Q: What does LDA on r2SCAN+rVV10 geometries give for a short-circuited CoAl(001)/Zn₀.₆₇Mg₀.₃₃O(0001)/CoAl(001) capacitor with a wurtzite film and Al-terminated electrodes (film of 8 cation planes, ordered alloy, rarer cation arranged in zigzag chains, CoAl in the CsCl structure strained in-plane to the film, one polarization domain) (remark: the same calculation in HSE06 missed its lab check; an interface reacted; sensitive to the k-mesh; carriers spilled into the film in r2SCAN+rVV10, so barriers and fields reflect a pinned band edge, not the interface)?
A: The electron SBH at the interface on the tail side of the polarization vector is -0.47 eV, the electron barrier height for polarization directed toward the interface is -0.69 eV, the hole barrier height for polarization directed away from the interface is 2.14 eV and the hole SBH at the interface on the head side of the polarization vector is 2.35 eV.

Q: What does TASK on r2SCAN+rVV10 geometries give for a zero-bias MIM junction of FE ZrO₂(001) (Pca2_1) with Mo(110) on both sides (8 cation planes thick, bcc Mo strained to fit the film, abrupt single-domain model, polarization counted from cubic fluorite, with 1 O added for each outermost cation at its top interface, polarized toward the top interface) (remark: the same calculation in HSE06 missed its lab check)?
A: The electron SBH at the interface on the tail side of the polarization vector is 1.67 eV, the electron barrier height for polarization directed toward the interface is 1.70 eV, the hole barrier height for polarization directed away from the interface is 3.45 eV and the hole SBH at the interface on the head side of the polarization vector is 3.41 eV.

Task: estimate the PBEsol with a finer k-mesh on r2SCAN+rVV10 geometries result for a ferroelectric Pca2_1 Hf₀.₅Zr₀.₅O₂(001) film sandwiched between Ti-terminated TiN(111) electrodes under short-circuit conditions (8 cation planes thick, ordered alloy, rock-salt TiN strained to fit the film, abrupt single-domain model, polarization counted from cubic fluorite, with V in place of all the outermost cations and 1/2 O added for each outermost cation at its top interface, polarized away from the top interface) (remark: the same calculation in HSE06 missed its lab check; some inner layers became distorted; sensitive to spin).
Answer: electron SBH at the interface on the tail side of the polarization vector 1.90 eV, electron barrier height for polarization directed toward the interface 0.44 eV, hole barrier height for polarization directed away from the interface 2.15 eV and hole SBH at the interface on the head side of the polarization vector 3.60 eV

Task: estimate the HSE06 band edges on the r2SCAN+rVV10 line-up result for a shorted capacitor of wurtzite Al0.75Y0.25N (0001) between Ni(111) electrodes (8 cation planes thick, ordered alloy with zigzag chains of the rarer cation, fcc Ni strained to fit the film, abrupt single-domain model) (remark: this method missed its lab check).
Answer: electron SBH at the interface on the tail side of the polarization vector 1.54 eV, electron barrier height for polarization directed toward the interface 1.97 eV, hole barrier height for polarization directed away from the interface 2.48 eV and hole SBH at the interface on the head side of the polarization vector 2.06 eV

Q: What does LDA on r2SCAN+rVV10 geometries give for a shorted capacitor of polar (Pca21) Hf0.5Zr0.5O2 (001) between RuAl(110) electrodes (8 cation planes thick, ordered alloy, CsCl-type RuAl strained to fit the film, abrupt single-domain model, polarization counted from cubic fluorite, with 1/2 O removed for each outermost cation at its top interface, polarized toward the top interface) (remark: the same calculation in HSE06 missed its lab check)?
A: The electron SBH at the interface on the tail side of the polarization vector is 1.36 eV, the electron barrier height for polarization directed toward the interface is 1.33 eV, the hole barrier height for polarization directed away from the interface is 2.64 eV and the hole SBH at the interface on the head side of the polarization vector is 2.67 eV.

Q: What does LDA on r2SCAN+rVV10 geometries give for a ferroelectric Pca2_1 Hf₀.₅Zr₀.₅O₂(001) film sandwiched between O-terminated IrO₂(100) electrodes under short-circuit conditions (8 cation planes thick, ordered alloy, rutile IrO2 strained to fit the film, abrupt single-domain model, polarization counted from cubic fluorite, with 1 O added for each outermost cation at its top interface, polarized toward the top interface) (remark: the same calculation in HSE06 missed its lab check; carriers spilled into the film in r2SCAN+rVV10, so barriers and fields reflect a pinned band edge, not the interface)?
A: The electron SBH at the interface on the tail side of the polarization vector is 3.17 eV, the electron barrier height for polarization directed toward the interface is 4.45 eV, the hole barrier height for polarization directed away from the interface is 0.86 eV and the hole SBH at the interface on the head side of the polarization vector is -0.42 eV.

Task: estimate the HSE06 band edges on the r2SCAN+rVV10 line-up result for a zero-bias MIM junction of FE Hf₀.₅Zr₀.₅O₂(001) (Pca2_1) with Mo(110) on both sides (8-cation-plane ordered-alloy film, bcc Mo electrodes strained to the film's in-plane lattice, abrupt monodomain model, P referenced to cubic fluorite, top electrode's interfacial plane replaced by W, polarization directed toward the top interface) (remark: this method missed its lab check).
Answer: electron SBH at the interface on the tail side of the polarization vector 2.00 eV, electron barrier height for polarization directed toward the interface 2.43 eV, hole barrier height for polarization directed away from the interface 3.78 eV and hole SBH at the interface on the head side of the polarization vector 3.35 eV

Task: estimate the RPBE on r2SCAN+rVV10 geometries result for a short-circuited TiN(111)/AlN(0001)/TiN(111) capacitor with a wurtzite film and Ti-terminated electrodes (8 cation planes thick, rock-salt TiN strained to fit the film, abrupt single-domain model, with 2/3 N added for each outermost cation at its top interface, polarized away from the top interface) (remark: the same calculation in HSE06 missed its lab check; an electrode reconstructed).
Answer: electron SBH at the interface on the tail side of the polarization vector 2.75 eV, electron barrier height for polarization directed toward the interface 2.20 eV, hole barrier height for polarization directed away from the interface 1.57 eV and hole SBH at the interface on the head side of the polarization vector 2.12 eV

Task: estimate the PBEsol with a finer k-mesh on r2SCAN+rVV10 geometries result for a ferroelectric Pca2_1 Hf₀.₅Zr₀.₅O₂(001) film sandwiched between Ta-terminated TaN(111) electrodes under short-circuit conditions (8-cation-layer single-domain film, chemically ordered alloy, rock-salt TaN electrodes strained to match it, abrupt interfaces, polarization relative to cubic fluorite, N-enriched top interface (1/2 atom added per outermost cation), polarized toward the top electrode) (remark: the same calculation in HSE06 missed its lab check; an electrode reconstructed; the film became distorted at an interface).
Answer: electron SBH at the interface on the tail side of the polarization vector 0.89 eV, electron barrier height for polarization directed toward the interface 0.76 eV, hole barrier height for polarization directed away from the interface 3.13 eV and hole SBH at the interface on the head side of the polarization vector 3.26 eV

Task: estimate the PBEsol with a finer k-mesh on r2SCAN+rVV10 geometries result for a shorted capacitor of wurtzite Al0.67Sc0.33N (0001) between Mo(110) electrodes (8 cation planes thick, ordered alloy with zigzag chains of the rarer cation, bcc Mo strained to fit the film, single domain, with Ga in place of all the outermost cations at its top interface, polarized away from the top interface) (remark: the same calculation in HSE06 missed its lab check; an interface reacted).
Answer: electron SBH at the interface on the tail side of the polarization vector 0.45 eV, electron barrier height for polarization directed toward the interface 1.23 eV, hole barrier height for polarization directed away from the interface 2.51 eV and hole SBH at the interface on the head side of the polarization vector 1.74 eV

Task: estimate the PBEsol with a finer k-mesh on r2SCAN+rVV10 geometries result for a shorted capacitor of wurtzite Al0.67Sc0.33N (0001) on Pt(111) and under W-ended WN(0001) (8 cation planes thick, ordered alloy with zigzag chains of the rarer cation, fcc Pt and NiAs-type WN strained to fit the film, abrupt single-domain model, polarized toward the top interface) (remark: the same calculation in HSE06 missed its lab check).
Answer: electron SBH at the interface on the tail side of the polarization vector 1.51 eV, electron barrier height for polarization directed toward the interface 1.19 eV, hole barrier height for polarization directed away from the interface 1.24 eV and hole SBH at the interface on the head side of the polarization vector 1.55 eV

Task: estimate the TASK on r2SCAN+rVV10 geometries result for a T-phase (P4mm) PbZr₀.₅Ti₀.₅O₃ (001) layer between two grounded Au (001) contacts (17 cation planes thick, ending in PbO, ordered alloy, fcc Au strained to fit the film, abrupt single-domain model) (remark: the same calculation in HSE06 missed its lab check).
Answer: electron SBH at the interface on the tail side of the polarization vector 2.58 eV, electron barrier height for polarization directed toward the interface 1.22 eV, hole barrier height for polarization directed away from the interface 0.84 eV and hole SBH at the interface on the head side of the polarization vector 2.21 eV

Task: estimate the r2SCAN+rVV10 result for a zero-bias MIM junction of FE Hf₀.₅Zr₀.₅O₂(001) (Pca2_1) with W(110) on both sides (8 cation planes thick, ordered alloy, bcc W strained to fit the film, abrupt single-domain model, polarization relative to cubic fluorite, Ti replacing the metal in the top electrode's first plane, P pointing away from the top interface) (remark: the same calculation in HSE06 missed its lab check).
Answer: electron SBH at the interface on the tail side of the polarization vector 1.16 eV, electron barrier height for polarization directed toward the interface 2.05 eV, hole barrier height for polarization directed away from the interface 3.47 eV and hole SBH at the interface on the head side of the polarization vector 2.58 eV

Q: What does r2SCAN+rVV10 give for the Ru(0001)/w-AlN(0001)/Ru(0001) junction in short circuit (8 cation planes thick, hcp Ru strained to fit the film, abrupt single-domain model, with 1/3 N added for each outermost cation at its top interface, polarized away from the top interface) (remark: the same calculation in HSE06 missed its lab check)?
A: The electron SBH at the interface on the tail side of the polarization vector is 2.50 eV, the electron barrier height for polarization directed toward the interface is 3.20 eV, the hole barrier height for polarization directed away from the interface is 2.44 eV and the hole SBH at the interface on the head side of the polarization vector is 1.75 eV.

Q: What does HSE06 band edges on the r2SCAN+rVV10 line-up give for a zero-bias MIM junction of FE HfO₂(001) (Pca2_1) with Mo(110) on both sides (8 cation planes thick, bcc Mo strained to fit the film, abrupt single-domain model, polarization counted from cubic fluorite, with 1 O removed for each outermost cation at its top interface, polarized away from the top interface) (remark: this method missed its lab check)?
A: The electron SBH at the interface on the tail side of the polarization vector is 2.08 eV, the electron barrier height for polarization directed toward the interface is 2.81 eV, the hole barrier height for polarization directed away from the interface is 4.10 eV and the hole SBH at the interface on the head side of the polarization vector is 3.36 eV.

Task: estimate the r2SCAN+rVV10 result for a zero-bias MIM junction of FE Hf₀.₅Zr₀.₅O₂(111) (Pca2_1) with Ru(0001) on both sides (6-cation-layer film, cation-ordered, strained hcp Ru electrodes matching the film, abrupt single domain, cubic fluorite taken as zero polarization, Ta in place of Ru in the top electrode's first plane, the top interface at the head of P) (remark: the same calculation in HSE06 missed its lab check; the film became distorted at an interface).
Answer: electron SBH at the interface on the tail side of the polarization vector 1.74 eV, electron barrier height for polarization directed toward the interface 1.20 eV, hole barrier height for polarization directed away from the interface 2.84 eV and hole SBH at the interface on the head side of the polarization vector 3.38 eV

Task: estimate the HSE06 band edges on the r2SCAN+rVV10 line-up result for a zero-bias MIM junction of FE ZrO₂(111) (Pca2_1) with Ru(0001) on both sides (6 cation planes thick, hcp Ru strained to fit the film, abrupt single-domain model, polarization counted from cubic fluorite, with 1/2 O added and 1/2 H added for each outermost cation at its top interface, polarized away from the top interface) (remark: this method missed its lab check).
Answer: electron SBH at the interface on the tail side of the polarization vector 2.39 eV, electron barrier height for polarization directed toward the interface 2.32 eV, hole barrier height for polarization directed away from the interface 3.13 eV and hole SBH at the interface on the head side of the polarization vector 3.21 eV

Task: estimate the spin-polarized r2SCAN+rVV10 on geometries relaxed without spin result for a wurtzite ZnO(0001) capacitor with shorted CoAl(110) electrodes (8 cation planes thick, CsCl-type CoAl strained to fit the film, single domain) (remark: the same calculation in HSE06 missed its lab check; an interface reacted; carriers spilled into the film in r2SCAN+rVV10, so barriers and fields reflect a pinned band edge, not the interface).
Answer: electron SBH at the interface on the tail side of the polarization vector -0.98 eV, electron barrier height for polarization directed toward the interface 0.16 eV, hole barrier height for polarization directed away from the interface 2.16 eV and hole SBH at the interface on the head side of the polarization vector 1.02 eV

Q: What does r2SCAN+rVV10 give for a t-phase (P42/nmc) Hf₀.₅Zr₀.₅O₂(100) capacitor with shorted top and bottom Ni(001) electrodes (8 cation planes thick, ordered alloy, clamped to the polar phase's lattice, pseudocubic indices, fourfold axis in the plane along the polar phase's long axis, fcc Ni strained to fit the film, abrupt single-domain model) (remark: the same calculation in HSE06 missed its lab check)?
A: The mean of the top- and bottom-electrode barrier heights for electrons is 1.21 eV and the p-type SBH (average of both contacts) is 3.64 eV.

Q: What does spin-polarized r2SCAN+rVV10 on geometries relaxed without spin give for wurtzite Al₀.₈₆B₀.₁₄N(0001) sandwiched between short-circuited N-terminated WN(0001) electrodes (single-domain ordered alloy film of 8 cation planes, less abundant cation in zigzag chains, atomically sharp contacts to NiAs-type WN strained to the film) (remark: the same calculation in HSE06 missed its lab check; the electrode is strained by up to 5.5%; an electrode reconstructed)?
A: The electron SBH at the interface on the tail side of the polarization vector is 4.21 eV, the electron barrier height for polarization directed toward the interface is 4.77 eV, the hole barrier height for polarization directed away from the interface is 0.94 eV and the hole SBH at the interface on the head side of the polarization vector is 0.38 eV.

Q: What does RPBE on r2SCAN+rVV10 geometries give for a ferroelectric Pca2_1 ZrO₂(001) film sandwiched between Ti-terminated TiN(111) electrodes under short-circuit conditions (8 cation planes thick, rock-salt TiN strained to fit the film, abrupt single-domain model, polarization counted from cubic fluorite, with 1/2 O removed and 1/2 N added for each outermost cation at its top interface, polarized toward the top interface) (remark: the same calculation in HSE06 missed its lab check; a band edge is near the Fermi level in r2SCAN+rVV10, so carriers may spill into the film; electrons in the film probably pin an interface's barrier)?
A: The electron SBH at the interface on the tail side of the polarization vector is 0.74 eV, the electron barrier height for polarization directed toward the interface is 0.16 eV, the hole barrier height for polarization directed away from the interface is 3.23 eV and the hole SBH at the interface on the head side of the polarization vector is 3.81 eV.

Q: What does LDA on r2SCAN+rVV10 geometries give for wurtzite Al₀.₆₇Sc₀.₃₃N(0001) grown on Pt(111) and capped with W(110), under short-circuit conditions (8 cation planes thick, ordered alloy with zigzag chains of the rarer cation, fcc Pt and bcc W strained to fit the film, abrupt single-domain model, polarized away from the top interface) (remark: the same calculation in HSE06 missed its lab check; an electrode reconstructed)?
A: The electron SBH at the interface on the tail side of the polarization vector is 0.76 eV, the electron barrier height for polarization directed toward the interface is 1.84 eV, the hole barrier height for polarization directed away from the interface is 2.11 eV and the hole SBH at the interface on the head side of the polarization vector is 1.03 eV.

Task: estimate the RPBE on r2SCAN+rVV10 geometries result for a zero-bias MIM junction of FE HfO₂(111) (Pca2_1) with Ru(0001) on both sides (6 cation planes thick, hcp Ru strained to fit the film, abrupt single-domain model, polarization counted from cubic fluorite, with 1/2 O added for each outermost cation at its top interface, polarized toward the top interface) (remark: the same calculation in HSE06 missed its lab check).
Answer: electron SBH at the interface on the tail side of the polarization vector 2.06 eV, electron barrier height for polarization directed toward the interface 2.58 eV, hole barrier height for polarization directed away from the interface 2.54 eV and hole SBH at the interface on the head side of the polarization vector 2.02 eV

Task: estimate the HSE06 band edges on the r2SCAN+rVV10 line-up result for a ferroelectric Pca2_1 HfO₂(001) film sandwiched between Ti-terminated TiC(111) electrodes under short-circuit conditions (monodomain film of 8 cation layers, rocksalt TiC electrodes strained to the film lattice, sharp interfaces, P relative to cubic fluorite) (remark: this method missed its lab check; the film became distorted at an interface).
Answer: electron SBH at the interface on the tail side of the polarization vector 1.50 eV, electron barrier height for polarization directed toward the interface 0.97 eV, hole barrier height for polarization directed away from the interface 4.60 eV and hole SBH at the interface on the head side of the polarization vector 5.13 eV